First-principles data

[PBE0-D3(BJ)//ωB97X-D3(BJ)] O + AlH(CH3)2 → OH + Al(CH3)2 (abstraction, gas phase): reaction enthalpy at 298 K = -86.5 kJ/mol
[DFT-HSE06] CH2 at an sulfur site in freestanding monolayer 2H-WS2: most stable charge with Fermi level in mid gap = 0.00 e, only stable charge = 0.00 e
[rev-vdW-DF2] the reaction AlHBr* → AlBr* + H* on Al-terminated Al3Ta(110) (remark: this method missed its lab check; the top lies below the separated reactants or products): activation barrier from the adsorbed reactant = 0.48 eV
[LAK on r²SCAN geometries] amorphous Ga-Zn oxide (Ga:Zn = 1:5), O atom (bonded to 1 Ga and 2 Zn; 3.12 Å from the defect) at an O vacancy holding two H (charge +2; as one H on metal and a hydroxyl; the missing O was bonded to 4 Zn; nearest metals Zn at 2.1 Å, Zn at 2.2 Å, Zn at 2.3 Å, Zn at 2.8 Å and Zn at 3.7 Å) (remark: such values missed their lab check; a learned potential made the glass): quadrupole coupling C_Q of ¹⁷O = 3.57 MHz
[HSE06 (partly with r²SCAN force constants) + T-matrix] zinc-blende AlP (No. 216), W_{Al} center, +1 charge state with 2 unpaired e⁻ (remark: not checked against measurements; the defect's scattering is probably a little low; a weak resonance can come from the cell's size; leaves out scattering by the defect's spin or reorientation): resonant phonon-scattering frequency = 2.2 THz
[LAK on r²SCAN geometries] a-InGaZnO (In:Ga:Zn = 2:2:1), In atom (bonded to 5 O at 2.08 to 2.18 Å), defect-free quenched configuration #4 (remark: such values missed their lab check, which had only other elements; a learned potential made the glass): quadrupole coupling C_Q of ¹¹⁵In = 224 MHz
[ωB97M-V/SMD//B3LYP-D4] transition state in the aqueous cleavage of the Si-C bond of Si(OH)3-CH2Cl (a cluster model of a low-k film, as made or after a plasma) by acid hydrolysis with H3O⁺, 3 further explicit waters, etchant at 1 mol/L, direct path with no adduct; at this point: Si-O forms, Si-C breaks and 2 H transfers: Si-C Wiberg bond order (bond to the leaving group) = 0.32, intrinsic atomic orbital charge on the central Si = 1.86 e, intrinsic atomic orbital charge on the leaving C = -0.70 e, Si-O Wiberg bond order (forming bond) = 0.45
[r²SCAN-D4//ωB97X-D3(BJ)] polar dissociation of an isolated ReO2F molecule to ReOF⁺ and O⁻ by electron impact (remark: not checked against measurements): thermochemical threshold energy at 0 K = 14.69 eV
[optB88-vdW//rev-vdW-DF2] the reaction Ni(tmeda)Cl2* → Ni(CH3N(CH3)CH2CHN(CH3)CH3)Cl2* + H* on Al/Ni-terminated NiAl(110) precovered with 12.2 Al per nm², 1.64 nm² cell, tmeda: tetramethylethylenediamine (remark: the same calculation in rev-vdW-DF2 missed its lab check on clean surfaces' barriers; an adsorbed state may be short-lived; it may split as it lands; the surface itself rearranges; only an estimate, as no saddle converged): activation barrier from the adsorbed reactant = 0.95 eV
[BEEF-vdW + harmonic transition-state theory on rescaled rev-vdW-DF2 geometries and vibrations] oxygen ingress at the θ-CuAl2(001) surface with Al termination, 1.4 oxygen atoms nm⁻², surface to subsurface (depth ≤ 2.15 Å), most stable site in each region (remark: not checked against measurements): log10 of the rate constant in s⁻¹ (200 °C) = -5.6, log10 of the rate constant in s⁻¹ (300 °C) = -2.4, log10 of the rate constant in s⁻¹ (400 °C) = -0.1
[r²SCAN ΔSCF on r²SCAN+rVV10 geometries] Si(100)-(2×1), with one Cl on each dimer atom, O atom (in C4H12HfO4; bonded to C and Hf, and to Si of the surface; one of 2 alike) of reacted Hf(OMe)4 (turned into C4H12Cl2HfO4 (with Cl2 from the slab, on Si)), coverage 0.85 per nm² (remark: not checked against measurements; other products may be lower): core-level O 1s binding-energy shift (relative to O bonded to C and Hf in gaseous Hf(OMe)4) = 1.02 eV, initial-state part of the O 1s shift (relative to O bonded to C and Hf in gaseous Hf(OMe)4) = 2.79 eV, final-state (screening) part of the O 1s shift (relative to O bonded to C and Hf in gaseous Hf(OMe)4) = -1.77 eV
[PBE0-D3(BJ)] gas-phase reaction GaH2(vinyl) → GaH3 + C2H2: magnitude of the transition state's imaginary frequency = 789 cm-1, C-H distance in the transition state (breaking bond) = 1.805 Å, Ga-C distance in the transition state (breaking bond) = 2.153 Å, Ga-H distance in the transition state (forming bond) = 1.636 Å
[PBEsol ΔSCF on r²SCAN+rVV10 geometries] clean RuAl(110) surface, surface Ru atom (bonded to 6 Al and 4 Ru, and to F of the adsorbate; 0.1 Å above the adsorbate-free surface's top heavy atom) beside reacted SiMe3F (split into C2H6FSi (on Ru) and CH3 (on Ru)), adsorbed at an areal density of 1.00/nm² (remark: its lab check passed, but had no case like this; other products may be lower): core-level Ru 3d5/2 binding-energy shift (relative to the substrate's own line) = 0.05 eV
[B3LYP-D4/C-PCM] the first transition state in the aqueous cleavage of the Si-N bond of SiF-NH at a corner of the cage Si4(NH)6, whose other corners bear H (a cluster model of silicon nitride) by water, 3 further explicit waters, in pure water, associative path; at this point: Si-O forms and 3 H transfers: Si-N distance (bond to the leaving group) = 1.813 Å, magnitude of the imaginary frequency = 569 cm-1, Si-O distance (forming bond) = 1.781 Å, angle between the forming bond and the bond to the leaving group = 87 degrees
[PBEsol on r²SCAN+rVV10 geometries] TiO2 (rutile), (110) film clamped to the lattice of MoO2, space group Imma, the ideal rutile cell's axes a ≤ b (remark: this method missed its lab check): optical permittivity along a = 6.38, optical permittivity along b = 6.38, optical permittivity along c = 8.18
[one-shot HSE06 on r²SCAN+rVV10 orbitals and geometries] slab model of the orthorhombic Pca21 ZrO2 (011) surface (free-standing, 8 cation layers), polar direction c, surface excess of 3 O per 38 Å² on each side, as peroxo species (remark: not checked against measurements; the k-mesh can miss a band edge): electron affinity (from the bulk band edge, polarization's positive face) = 3.09 eV, electron affinity (from the bulk band edge, polarization's negative face) = 3.91 eV
[r²SCAN on r²SCAN+rVV10 geometries] HfO2(-111) (monoclinic, hydroxylated, 2.3 terminal OH nm⁻² + 2.3 bridging OH nm⁻²), surface O atom (bonded to Hf, and to Hf of the adsorbate; level with the adsorbate-free surface's top heavy atom) beside the adsorbed product of the step O-H* + (O)2Hf(NEtMe)2* → (O)3Hf(NEtMe)* + HNEtMe (earlier: Hf(NEtMe)4 binds at O-H and loses NEtMe as HNEtMe, then the grafted group loses NEtMe as HNEtMe to another O-H), adsorbed at an areal density of 0.76/nm² (remark: the product may have lower forms): Bader charge of O (ground state) = -1.22 e, Bader charge of O (with the core hole, counting its charge) = -0.73 e
[LAK on r²SCAN geometries] low-density a-InGaZnO4 (ρ = 5.53 g/cm³), O atom (bonded to 2 Ga and 1 Zn at 1.86 to 1.95 Å), defect-free quenched configuration #6 (remark: such values missed their lab check; a learned potential made the glass): quadrupole coupling C_Q of ¹⁷O = 4.32 MHz
[r²SCAN+rVV10] β-Si3N4(0001) covered with NH2 (6.0 nm⁻²) and NH (6.0 nm⁻²), band of the symmetric N-H stretch of weakly hydrogen-bonded NH2 bonded to Si (4 modes per cell) at the reacting site after the step N-H* + MoF6 → N-MoF5* + HF, simulation cell of 1.5 nm² (remark: not checked against measurements; the product may have lower forms): infrared intensity (per cell, field normal to the surface) = 29 km/mol
[BEEF-vdW on rev-vdW-DF2 geometries] clean molybdenum (110) surface, ordered monolayer of the thiol C11H22S (R-SH → RS* + ½ H2, R = undec-10-enyl), molecules packed at 4.77 per nm², 1 to a cell (remark: not checked against measurements): reaction energy per molecule (from the uncoated surface and the gas, negative if favourable) = -2.84 eV, work function of the uncoated surface = 4.79 eV
[optB88-vdW//rev-vdW-DF2] dissociation of adsorbed SiH2F into adsorbed SiHF and adsorbed H on the Si-terminated (021) surface of C49-TiSi2 (indexed with a < c < b) (remark: not checked against measurements): reaction energy (each species adsorbed separately) = -0.09 eV
[LAK + Landauer transport] MnP-type NiSi(010) with 7 F/nm² at its interface with another MnP-type NiSi(010), listed in order from bottom to top, close-packed rows aligned in plane (remark: the same calculation in r2SCAN missed its lab check on sharp joins of pure metals; an idealized interface; a lower structure may exist): specific resistance = 2.40 fΩ m², mean electron reflection probability = 57.1 %, Landauer conductance per area = 0.2378 ×10¹⁵ S/m²
[r²SCAN ΔSCF] Ga2O3 in the amorphous phase, Ga atom (with a share of the trapped electrons; neighbours O at 1.86, 1.90 and 1.98 Å; nearest metal Ga at 2.40 Å; 2.73 Å from the defect) at interstitial H (charge -1; as a hydroxyl; nearest metals Ga at 2.5 Å, Ga at 2.5 Å, Ga at 2.6 Å, Ga at 2.7 Å and Ga at 2.7 Å) (remark: not checked against measurements; a learned potential made the glass; metals trap two of the electrons, and in HSE06 such forms are almost never as stable as charge +1; includes a lasting rearrangement of the glass; without the cell's charged background, about 0.2 eV higher per unit of positive charge): core-level Ga 2p binding-energy shift (relative to its element's mean in the defect-free film) = -0.39 eV
[r²SCAN on HSE06 geometries] alpha-quartz O2Si (No. 154), N_{O} center, charge +1, spin 1, about C1 symmetry, nucleus: Si with 3 O at 1.58 to 1.59 Å and 1 N at 1.81 Å, 1.81 Å from the atom with the most spin (remark: HSE06, which gave the structure, may spread the hole too far): net spin on the atom (in its Voronoi cell) = -0.015 electrons
[optB88-vdW//rev-vdW-DF2] the reaction Al(EtCp)Cl2* → AlCl2* + (EtCp)* on Al/Co-terminated CoAl(110) (remark: the same calculation in rev-vdW-DF2 missed its lab check; the program warned about an electronic state): activation barrier from the adsorbed reactant = 0.55 eV, energy of the transition state relative to the gas-phase reactant = -2.51 eV
[rev-vdW-DF2] SiH3 adsorbate layer on the Si termination of HfSi(210) (axis convention b < c < a), A = 1.07 nm² (remark: not checked against measurements; at best metastable in rev-vdW-DF2): mean formation energy per adsorbate (7.5 per nm², against SiH4(g) and H2(g)) = -0.52 eV, mean formation energy per adsorbate (9.4 per nm², against SiH4(g) and H2(g)) = -0.09 eV
[HSE06 ΔSCF on r²SCAN geometries] orthorhombic N2OSi2 (No. 36), V_{O}–F_{O} pair, charge -1, atom: N with 3 Si at 1.72 to 1.93 Å, 2.6 Å from the defect (remark: such values missed their lab check): core-level N 1s binding-energy shift (relative to the perfect crystal) = -1.46 eV
[r²SCAN+rVV10//rev-vdW-DF2] CH3NC(CH2)NCH3_ad → CH3NC(CH2)NCH2_ad + H_ad on RhSi(011) (MnP-type, Si-terminated, axes b < a < c) (remark: not checked against measurements): reaction energy (each species adsorbed separately) = 0.41 eV
[PBE0-D3(BJ)/SMD//B3LYP-D4] Si–O bond scission in aqueous Si(OSiH3)(OH)F-OSiH3, a molecular model of SiO2, by H2O with the aid of H3PO4, explicit solvation by 3 further H2O, 1 mol dm⁻³ etchant, by an associative mechanism (remark: this method missed its lab check): Gibbs energy barrier at 25 °C (largest rise from the reactants or any minimum reached first) = 64.9 kJ/mol, log10 of the Eyring rate per bond in s⁻¹ (25 °C, 1 mol/L of etchant) = 1.4
[r²SCAN+rVV10] TiO2 glass, one H2O molecule, energetically preferred site in one glass model, centered 2.31 Å from the nearest atom of the unperturbed network, closest approach H–O at 1.58 Å, guest at rest (remark: a learned potential made the glass; for the intact gas, which may also react with the glass): Bader charge of the molecule = 0.03 e, longest bond length in the molecule = 1.002 Å, largest displacement of an atom of the glass = 0.27 Å, strain energy of the glass = 0.71 eV
[ωB97M-V without VV10//ωB97X-D3(BJ)] gaseous Te(iPr)F, name: fluoro(isopropyl)tellurium: dipole moment = 2.90 D
[DFT-HSE06] cubic AsB, Sb_{B} center, charge state +2 (remark: from a small supercell, whose images affect the defect strongly): on-site force constant of Sb (in any direction) = 20.8 eV/Å²